First-principles data

Formula, Symmetry, Functional, Remark, Result
Nb5Ge, Cmmm, SevenNet-l3i5 (machine-learned potential), doubtful: it relaxed to a cell whose proportions differ from the given one's by over 8%, arithmetic mean of the Voigt and Reuss shear moduli 18.80 GPa; VRH Young's modulus 54.41 GPa; Poisson's ratio (Voigt–Reuss–Hill average) 0.447; v_L (polycrystal) 4.849 km s⁻¹; transverse sound velocity v_t of the polycrystalline aggregate 1.503 km s⁻¹; elastic-constant Debye temperature T_D 195.0 K
Mg₂CaS₃, P3̄m1, PET-MAD-S 1.6 (machine-learned potential), -, arithmetic mean of the Voigt and Reuss shear moduli 48.68 GPa; VRH Young's modulus 119.5 GPa; elastic constant C11 134.8 GPa; elastic constant C12 42.95 GPa; elastic constant C13 40.62 GPa; elastic constant C33 139.6 GPa
TiPdIn, P-62m, MACE-MPA-0 (machine-learned potential), -, arithmetic mean of the Voigt and Reuss shear moduli 37.26 GPa; VRH Young's modulus 100.6 GPa; elastic constant C11 189.3 GPa; elastic constant C12 108.6 GPa; elastic constant C13 84.83 GPa; elastic constant C33 117.6 GPa
AlCrGa₂O₆, R3, DFT-PBEsol, -, arithmetic mean of the Voigt and Reuss shear moduli 112.0 GPa; VRH Young's modulus 288.9 GPa; elastic constant C11 400.6 GPa; elastic constant C12 169.2 GPa; elastic constant C13 143.2 GPa; elastic constant C33 353.4 GPa
NiPdFe₂, I4/mmm, EAM (force field), -, arithmetic mean of the Voigt and Reuss shear moduli 44.43 GPa; VRH Young's modulus 121.2 GPa; elastic constant C11 170.0 GPa; elastic constant C12 137.5 GPa; elastic constant C13 133.9 GPa; elastic constant C33 182.8 GPa
Ca₂SCl₂, R3̄m, HSE06+D3(BJ), -, arithmetic mean of the Voigt and Reuss shear moduli 16.90 GPa; VRH Young's modulus 42.62 GPa; elastic constant C11 75.28 GPa; elastic constant C12 19.55 GPa; elastic constant C13 15.39 GPa; elastic constant C33 34.97 GPa
MnCo2Ga8, Cmmm, PET-OMat-S (machine-learned potential), -, arithmetic mean of the Voigt and Reuss shear moduli 43.54 GPa; VRH Young's modulus 110.6 GPa; Poisson's ratio (Voigt–Reuss–Hill average) 0.271; v_L (polycrystal) 4.537 km s⁻¹; transverse sound velocity v_t of the polycrystalline aggregate 2.544 km s⁻¹; elastic-constant Debye temperature T_D 331.8 K
AgYCa₂Se₄, P2/m, PET-OMAD-S (machine-learned potential), -, arithmetic mean of the Voigt and Reuss shear moduli 27.07 GPa; VRH Young's modulus 70.25 GPa; Poisson's ratio (Voigt–Reuss–Hill average) 0.298; v_L (polycrystal) 4.295 km s⁻¹; transverse sound velocity v_t of the polycrystalline aggregate 2.305 km s⁻¹; elastic-constant Debye temperature T_D 265.1 K
Pb₁₀TeSSe₈, P1̄, GFN1-xTB (tight binding), -, arithmetic mean of the Voigt and Reuss shear moduli 43.84 GPa; VRH Young's modulus 113.8 GPa; ω_max(Γ) of the simulation cell 234.6 cm-1; enthalpy of mixing ΔH_mix from the C2/m end members Pb₅SSe₄ and Pb₅TeSe₄ 3.848 meV atom⁻¹; Poisson's ratio (Voigt–Reuss–Hill average) 0.298; v_L (polycrystal) 4.086 km s⁻¹
TlKMg₂Cs₂Te₄, Cm, DFT-r2SCAN, -, arithmetic mean of the Voigt and Reuss shear moduli 6.23 GPa; VRH Young's modulus 16.10 GPa; Poisson's ratio (Voigt–Reuss–Hill average) 0.293; v_L (polycrystal) 2.244 km s⁻¹; transverse sound velocity v_t of the polycrystalline aggregate 1.214 km s⁻¹; elastic-constant Debye temperature T_D 116.1 K
half-Heusler CoNbGe, -, DFT-r2SCAN, -, arithmetic mean of the Voigt and Reuss shear moduli 108.7 GPa; VRH Young's modulus 275.3 GPa; elastic constant C11 343.4 GPa; elastic constant C12 123.3 GPa; elastic constant C44 107.7 GPa; Poisson's ratio (Voigt–Reuss–Hill average) 0.267
Cu₂SiTe₄, I4̄2m, PET-MAD-S 1.6 (machine-learned potential), -, arithmetic mean of the Voigt and Reuss shear moduli 9.98 GPa; VRH Young's modulus 27.38 GPa; elastic constant C11 40.56 GPa; elastic constant C12 28.48 GPa; elastic constant C13 33.54 GPa; elastic constant C33 55.23 GPa